Calculated properties

Within r2SCAN+rVV10, BiRuTaO7 (P1) is found to have a site magnetic moment (max.) of 1.29 μ_B, a spontaneous magnetization of 0.02 T, an unsigned degree of spin polarisation at E_F of 64 % and an energetic preference for ferromagnetism over the lowest-lying alternative ordering of -127 meV per magnetic atom. VPd2 (Pnma) was studied in r²SCAN, where its total magnetic moment per atom equals 0.0 μB per atom. ErH₂(BH₄) (Pban) was studied in HSE06+D3, where its ρ_calc equals 4.68 g/cm³. Within r²SCAN, the (011) surface of Be₄BP (Pnma) is found to have an ionization potential (IP) of 3.7 eV. Mg₂₂Si₂₅ (P3̄) (spin-unpolarized) was studied in r²SCAN, where its cell volume per atom equals 20 Å3/atom. Within r2SCAN+rVV10, Zr₂CO₆ (P1̄) is found to have a cell volume per atom of 12 Å3/atom. Within HSE, LiBa3Sc2InAs2O5 (I-4m2) is found to have a computed lowest direct bandgap of 1.87 eV. Within r²SCAN, the (101̄1) surface of NaBaAs (P6₃/mmc) (remark: may be polar) is found to have a surface energy per unit area of 0.6 J m-2.